First-principles data

perovskite MgCNi3, at 3 GPa by DFT (PBEsol) → mean atomic volume 11 Å3/atom
ScCu2 (I4/mmm) by DFT (PBE) → mean atomic volume 15 Å3/atom